Computed values

With GGA-PBEsol, we obtain for BaAl4Ge2Si (No. 123) a bulk modulus B of 49 GPa.

With HSE, we obtain for Y3PdZn2 (P4/mmm) a bulk modulus B of 69 GPa.

With PET-MAD-S 1.6 (machine-learned potential), we obtain for LaLuPt2 intermetallic (No. 38) a bulk modulus B of 92 GPa.

With GGA-PBEsol, we obtain for La2YScO6 (P1) a bulk modulus B of 137 GPa.

With PET-OMAD-S (machine-learned potential), we obtain for HfTaZrSi6 (hafnium tantalum zirconium silicide) (No. 3) a bulk modulus B of 144 GPa.

Calculations on Sr2PdCuN (strontium palladium copper nitride) (No. 123) with GGA-PBEsol yield a bulk modulus B of 69 GPa.

With PET-OMAD-S (machine-learned potential), we obtain for In3GaN2SbP (No. 8) a bulk modulus B of 80 GPa.

With GGA-PBEsol, we obtain for Sc4Au6CuAg intermetallic (No. 107) a bulk modulus B of 131 GPa.

Calculations on hexagonal WSi2 with GGA-PBEsol yield a bulk modulus B of 235 GPa. Experiment gives WSi2 (I4/mmm) a bulk modulus of 222 GPa.

Calculations on CoGa2 intermetallic (No. 123) with rev-vdW-DF2 yield a bulk modulus B of 125 GPa.

With MACE-MPA-0 (machine-learned potential), we obtain for Mg3Pt2In intermetallic (No. 123) a bulk modulus B of 68 GPa.

Calculations on SrLaSi4 (I-4m2) with PET-MAD-S 1.6 (machine-learned potential) yield a bulk modulus B of 61 GPa.

With HSE, we obtain for K2ZrTaO6 (potassium zirconium tantalum oxide) (No. 225) a bulk modulus B of 172 GPa.

Calculations on Zn3Al intermetallic (No. 139) with r2SCAN+rVV10 yield a bulk modulus B of 92 GPa.

With PET-OMat-S (machine-learned potential), we obtain for WMo6 intermetallic (No. 166) a bulk modulus B of 254 GPa.

Calculations on Mg3HfZr2Ni6 (Immm) with PET-OMat-S (machine-learned potential) yield a bulk modulus B of 121 GPa.